Calculated properties

r2SCAN meta-GGA gives trigonal RuLaN<sub>2</sub> in P3<sub>1</sub>21, no. 152 a crystal density of 7.363 g cm⁻³, an average nearest-neighbour interatomic distance of 2.060 Å, a lattice parameter a of 5.335 Å, a lattice constant c of 7.356 Å and a Ru-site bond length averaged over the 4 nearest neighbours of 1.961 Å. r2SCAN meta-GGA gives VNi in I41/amd a crystal density of 7.610 g cm⁻³, an average nearest-neighbour interatomic distance of 2.553 Å, a lattice parameter a of 3.610 Å, a lattice constant c of 7.342 Å and a smallest separation between any nickel atom and another atom of 2.553 Å. r2SCAN meta-GGA gives trigonal Ti<sub>2</sub>TaSi<sub>3</sub>C<sub>6</sub> in P3m1, no. 156 a crystal density of 5.018 g cm⁻³, an average nearest-neighbour interatomic distance of 1.939 Å, a lattice parameter a of 3.204 Å, a lattice constant c of 16.12 Å and a Ta-site bond length averaged over the 4 nearest neighbours of 2.058 Å. r2SCAN meta-GGA predicts that cubic IrGe in P2<sub>1</sub>3, no. 198 has a crystal density of 15.07 g cm⁻³, an average nearest-neighbour interatomic distance of 2.553 Å, a lattice parameter a of 4.887 Å and an Ir-site bond length averaged over the 13 nearest neighbours of 2.816 Å. DFT (PBEsol) predicts that tetragonal KLiWO<sub>4</sub> (lithium potassium tungstate) in I-4, no. 82 has a crystal density of 3.650 g cm⁻³, an average nearest-neighbour interatomic distance of 1.952 Å, a lattice parameter a of 5.654 Å, a lattice constant c of 8.364 Å and a K-site bond length averaged over the 4 nearest neighbours of 2.734 Å. rev-vdW-DF2 gives trigonal H<sub>2</sub>Mn<sub>2</sub>O<sub>3</sub> in P-3m1, no. 164 (remark: not the ground state) a crystal density of 3.926 g cm⁻³, an average nearest-neighbour interatomic distance of 1.501 Å, a lattice parameter a of 3.236 Å, a lattice constant c of 7.458 Å and a Mn-site bond length averaged over the 6 nearest neighbours of 2.212 Å. DFT (PBEsol) predicts that orthorhombic Ru<sub>2</sub>Co in Cmcm, no. 63 has a crystal density of 11.75 g cm⁻³, an average nearest-neighbour interatomic distance of 2.567 Å, a lattice parameter a of 3.665 Å, a unit-cell parameter b of 10.99 Å, a lattice constant c of 3.663 Å and a Ru-site bond length averaged over the 12 nearest neighbours of 2.593 Å. HSE06 hybrid DFT predicts that rhombohedral Cd<sub>3</sub>MgS<sub>4</sub> in R3m, no. 160 has a crystal density of 4.099 g cm⁻³, an average nearest-neighbour interatomic distance of 2.510 Å, a lattice parameter a of 4.124 Å, a lattice constant c of 40.40 Å and a S-site bond length averaged over the 4 nearest neighbours of 2.526 Å.